- cubic Sc₂AlTl (Fm3̄m, No. 225): DFT-HSE06 DOS within ~0.2 eV of E_F 0.449 states/eV per atom, mean Fermi velocity ⟨v_F⟩ 3.995 10⁵ m/s
- hexagonal Ru₂Si (P6̄2m, No. 189), on the lattice of Co2Si: BEEF-vdW DOS within ~0.2 eV of E_F 0.598 states/eV per atom
- TiCoCuAl (Pmmm): DFT-HSE06 DOS within ~0.2 eV of E_F 0.472 states/eV per atom, mean Fermi velocity ⟨v_F⟩ 4.692 10⁵ m/s
- VMoSi2C4 (P3m1), at 4 GPa: r2SCAN+SOC DOS within ~0.2 eV of E_F 0.424 states/eV per atom